First-principles data

When the metal atom (of those within 4 Å) whose 1s level changes most at interstitial H (charge +1) in a-InGaZnO (In:Ga:Zn = 1:2:1) is calculated with HSE06 ΔSCF on r²SCAN geometries (remark: not checked against measurements; a learned potential made the glass; some sites include a lasting rearrangement of the glass), the 1σ of the Ga 2p CLS (N = 5 sites with Ga as that atom) is 0.44 eV, the 1σ of the In 3d CLS (N = 5 sites with In as that atom) is 0.17 eV and the 1σ of the Zn 2p CLS (N = 5 sites with Zn as that atom) is 0.07 eV.
We ran r²SCAN on sodium incorporated on the magnesium sublattice in normal spinel MgAl$_2$O$_4$ and found that its net atomic charge of Na from Bader analysis, defect charge state -1 is 0.85 e.
We ran r²SCAN+rVV10//rev-vdW-DF2 on the F-transfer step from adsorbed CF$_3$C(O)O to the Rh(211) surface, CF$_3$C(O)O* → CF$_2$C(O)O* + F* (remark: not checked against measurements; the slab's lower magnetic state isn't used) and found that its ΔE$_r$ (each adsorbed species calculated separately) is -0.48 eV.
We ran PW6B95-D3(BJ)//ωB97X-D3(BJ) on the gas-phase reaction Al(CH3)3 + SiH3NHSiH3 → Al(N(SiH3)2)(CH3)2 + CH4 (second reactant: a molecular model of an imide bridge; surface modeled: silicon nitride) (remark: not checked against measurements) and found that its singlet TS enthalpy relative to isolated reactants (T = 298 K) is 7.5 kJ mol⁻¹.